Within PBE+D3(BJ), a two-dimensional (2D) nanosheet of HfSnS4 in #10 (N = 2 layers) is found to have a mean distance to the nearest neighbour of 2.549 Å, a height between the outermost atoms of 8.770 Å and a mean spacing of the layers of 5.828 Å.
Within PBEsol, Ge substituting for Sc (3-fold site) in a sheet of Sc2SeTe2 (12.5% Ge) (remark: doubtful) is found to have a work function of 5.79 eV.
Neutral Sb on the In site in ordered In0.5Ga0.5Sb in #156 (36-atom cell, μi = μi(pure element)) was studied in PBEsol (remark: doubtful), where its defect formation energy equals 1.24 eV.
Within PBEsol, a sheet of Ta2PdS6 in C2/m (1 layer) (remark: doubtful: the k-mesh, or the interpolation on it, may be too coarse) is found to have a density of states within about 0.2 eV of the Fermi level of 0.157 states/eV per atom.